(101)-oriented alpha-cristobalite SiO2 with 4.9 Q3 Si-OH surface sites per nm², band of the antisymmetric C-H stretch of CH3 bonded to C (mixed with the C-H stretch of CH2 bonded to C and N; 13 modes per cell) at the reacting site after the step O-H* + Hf(NEt2)4 → O-Hf(NEt2)3* + HNEt2, cell area 1.6 nm²
functional: PBEsol
remark: not checked against measurements; the product may have lower forms; rough, from few k-points
IR intensity per cell summed over both in-plane directions: 200 km/mol